Calculated properties

Crystal; Symmetry; Functional; Formation energy [eV per atom]
HfSe2S; No. 11; DFT (r2SCAN); -1.25
ZnBaO2; No. 152; DFT (r2SCAN); -2.26